Simulation summary

SiF2* → SiF* + F* on the Mo/Si-terminated (110) surface of tetragonal MoSi2 was studied in r2SCAN+rVV10//rev-vdW-DF2 (remark: not checked against measurements), where its energy of reaction with all species adsorbed separately equals 0.40 eV.
O_i near the SiO2/Si3N4 interface (1.4 Å into the amorphous Si3N4 from interface 2, bonded to 2 Si at charge +2, bonded to 2 Si at charge -2) was studied in HISS (remark: one site in one model; includes a wider rearrangement of the stack; its depth differs with its charge; the same calculation in HSE06 missed its lab check), where its effective correlation energy U_eff at charge state 0 equals 1.88 eV.
the transition state of the gas-phase abstraction Al(CH3)3 + CF3 → Al(CH2)(CH3)2 + CHF3 (doublet path) was studied in ωB97X-D3(BJ), where its interatomic distance R(C-H) of the cleaving bond equals 1.28 angstrom, its MBO(C–H) for the breaking bond equals 0.59, its incipient C–H bond distance equals 1.44 angstrom and its Mayer bond order of the forming C-H bond equals 0.41.
Within r2SCAN+rVV10, the reaction O-H* + O-Sb(OEt)2* → (O)2Sb(OEt)* + EtOH (later ligand exchange; following O-H* + Sb(OEt)3 → O-Sb(OEt)2* + EtOH; the grafted Sb is bonded to one O of the surface) on amorphous SiO2 surface with an OH density of 4.1 nm⁻² (1.45 nm² cell) (remark: one patch of a glass that a learned potential made) is found to have a transition-state Bader charge of the reacting H atom of 0.64 e and a transition-state Bader charge of the reacting Sb atom of 1.99 e.
Within non-spin-polarized r2SCAN+rVV10//rev-vdW-DF2 in VASP, the reaction Al(N(CH3)2)(C2H5)2* → Al(N(CH3)2)(C2H5)* + C2H5* on D023-ZrAl3(110) (remark: the same calculation in rev-vdW-DF2 missed its lab check; these minima needn't be the lowest) is found to have an ETS − E_min, with min the local minimum just before the transition state of 0.259 eV and a reverse reaction barrier, Eb,rev, from the minimum reached by downhill relaxation from the TS to the product side of 0.238 eV.
HfS2 (P-3m1) with P on 5.56% of the S sites (1.7×10²¹ cm⁻³) (bulk layered crystal, periodic array of neutral dopants, at the undoped r2SCAN+rVV10 lattice, no spin-orbit coupling) was studied in TASK on r2SCAN+rVV10 geometries (remark: not checked against measurements), where its EV(doped) − EV(undoped) with the host cores aligned equals 0.405 eV, its VBM spectral weight equals 50 %, its projection of the VBM state onto P equals 27 %, its exchange splitting of the valence band maximum (minority minus majority spin) equals 0.333 eV, its EC(doped) − EC(undoped) with the host cores aligned equals 0.059 eV and its Bloch character retained by the conduction band edge equals 99 %.
A complex of a substitutional C impurity at the O site and a substitutional W impurity at the Hf site in HZO (Pc) (polar orthorhombic phase, Hf and Zr in alternate (001) planes, charge +1, spin 1/2, on the O site with 2 Hf and 1 Zr at a mean 2.11 Å, about C1 symmetry, nucleus: O with 1 Hf at 2.14 Å, 2 Zr at 2.17 to 2.30 Å, 1 W at 2.18 Å and 1 O at 2.44 Å, 2.59 Å from the atom with the most spin) was studied in PBEsol on HSE06 geometries (remark: this charge is never the stable one), where its isotropic part of the ¹⁷O hyperfine tensor equals -24.9 MHz, its ¹⁷O anisotropic HFCC A_aniso (A∥ = A_iso + 2A_aniso) equals -11.0 MHz, its oxygen-17 quadrupole coupling constant (QCC) equals -3.32 MHz and its net spin within the atom's Voronoi cell equals 0.074 electrons.
Ni(CO)3 on the Al-terminated (10-11) surface of Ni2Al3 was studied in rev-vdW-DF2 (remark: a bond is so stretched that an adsorbate may be little more than its pieces; some starts fell apart, so it may be short-lived), where its d_min(Ni–Al), adsorbate Ni to surface Al equals 2.51 angstrom, its d_min(C–Al), adsorbate C to surface Al equals 1.95 angstrom, its d_min(O–Al), adsorbate O to surface Al equals 1.91 angstrom, its d(Ni–C) in the adsorbate equals 1.78 angstrom and its longest carbon-oxygen bond length in the adsorbate equals 1.46 angstrom.